DFT results

Q: What does PBEsol on HSE06 geometries give for Si on Al's site next to a vacancy of O in θ-Al2O3 (C2/m) (charge 0, spin 1/2, on the Al site with 4 O at a mean 1.77 Å and the O site with 3 Al at a mean 1.79 Å, about C1 symmetry, nucleus: Al with 5 O at 1.87 to 2.04 Å, with the most spin) (remark: the isotropic part lacks core polarization)?
A: The a_iso(²⁷Al) is 533 MHz and the ²⁷Al dipolar hyperfine coupling b (A∥ = a_iso + 2b) is 20.1 MHz.